We ran rev-vdW-DF2 on PtSi2O4 [P21/c] and found that its hole mass (harmonic mean over directions) is 0.633 m_e. When Mo4 Nb3 W1 [No. 123] is calculated with LDA, the density of states within about 0.2 eV of the Fermi level is 0.525 states/eV per atom. We ran PBEsol on Li4 O5 W1 [No. 79] and found that its bulk modulus is 73 GPa. When Nb9AsO25 [P4/n] (+1.5% uniaxial strain along [110]) is calculated with r²SCAN, the hole mass (harmonic mean over directions) is 3.335 m_e, the energy relative to the unstrained cell is 2.011 meV/atom and the uniaxial stress, positive in tension is 3.138 GPa. We ran PBEsol on Li2 Pb2 Se3 [No. 12] (fixed Li2Sn2Se3 cell) and found that its mean distance to the nearest neighbour is 2.580 Å and its mean distance from the Pb site to its 5 nearest neighbours is 2.973 Å. When Cu1 Na5 O2 Te1 [No. 123] (+3.6% shear deformation between [100] and [001]) is calculated with PBEsol, the mean electron mass is 0.47 electron masses. We ran HLE17 on RuIrNi2Cu8 [I4/mmm] and found that its calculated band gap is 0.00 eV. We ran vdW-DF3-opt1 on Co4CuSe8 [F-43m] (+2.4% uniaxial strain along [001]) and found that its volume is 18.2 Å³ per atom. When Pt2 Se5 Te3 Zr2 [No. 156] (+2.4% equibiaxial strain in (0001)) is calculated with r²SCAN+D3(BJ), the density of states within about 0.4 eV of the Fermi level is 0.322 states/eV per atom, the energy relative to the unstrained cell is 12.19 meV/atom and the mean in-plane stress, positive in tension is 3.265 GPa. When Bi3 La4 Te1 [No. 13] is calculated with MS-PBEl (remark: doubtful: it includes the strain energy of another functional's geometry), the energy of formation is -1.29 eV per atom. When C8H26Al2N4 [No. 2] (P = 3 GPa) is calculated with HSE06+D3, the calculated smallest direct gap is 5.279 eV. We ran MACE-MPA-0 (machine-learned potential) on Fe1 Ni9 Ti2 [No. 123] and found that its bulk modulus is 202 GPa. When La4 P1 Te3 [No. 139] is calculated with HSE12s, the density of states within about 0.2 eV of the Fermi level is 0.410 states/eV per atom. We ran SG4 on La1 N1 Sr1 [No. 129] (remark: without LO-TO splitting) and found that its top optical phonon is 386 cm⁻¹. When bismuth diselenide [No. 12] (+0.75% equibiaxial strain in (001)) is calculated with r²SCAN+D3(BJ), the lattice constant a is 16.87 Å, the lattice constant b is 4.193 Å, the lattice constant c is 12.08 Å, the density is 7.233 g/cm³, the mean distance to the nearest neighbour is 2.606 Å and the shortest distance from Se to its first shell of neighbours is 2.357 Å. When Pt1 Te1 [No. 194] (fixed MgTe cell) is calculated with LDA, the density of states within about 0.2 eV of the Fermi level is 0.710 states/eV per atom and the mean Fermi velocity is 4.927 10⁵ m/s.